DFT results

Task: estimate the r²SCAN ΔSCF on r²SCAN+rVV10 geometries result for a surface N atom (bonded to H and 2 Si, and to B of the adsorbate; donating an H bond to N; 1.0 Å below the adsorbate-free surface's top heavy atom) beside intact adsorbed BCl3 on a-Si$_{3}$N$_{4}$ with 4.3 NH$_{2}$ sites and 4.3 NH sites per nm² of surface (areal coverage of 0.86 per square nanometer) (remark: its lab check passed, but had no case like this; one small patch, and a learned potential made the glass; the surface is metastable, as it has a lower form).
Answer: E$_{B}$(N 1s) (adsorbate-free surface E$_{vac}$ = 0, calibrated to one experimental line) 402.70 eV, nitrogen 1s core-electron binding energy shift (ΔCEBE) from the same level in the substrate 1.68 eV, initial-state component of the N 1s binding energy shift with respect to the substrate line 1.48 eV and final-state term of ΔE$_{B}$(N 1s) relative to the substrate peak 0.20 eV

Q: What does HSE06 ΔSCF on r²SCAN+rVV10 geometries give for an N atom (bonded to 2 C and Al, and to Si of the surface) of intact adsorbed Al(NMe2)3 on amorphous SiO$_{2}$ surface with OH at an areal density of 4.1 nm⁻² (areal coverage of 0.69 per square nanometer) (remark: its lab check passed, but had no case like this; one small patch, and a learned potential made the glass; the surface is metastable, as it has a lower form; at best metastable, as a reacted form is lower)?
A: The E$_{B}$(N 1s) (adsorbate-free surface E$_{vac}$ = 0, calibrated to one experimental line) is 404.38 eV.